Calculated properties

rev-vdW-DF2 gives an ordered monolayer of the alcohol C8H18O (R-OH → RO* + ½ H2, R = octyl) on bare Ag(111) (3.97 molecules per nm², 2 per cell) a count of tail torsion angles in the gauche state of 0 per cell, a number of adsorbate–surface bonds averaged over the molecules of 3 per molecule and a bond length ⟨r(O_mol–Ag_surf)⟩ of 2.31 Å.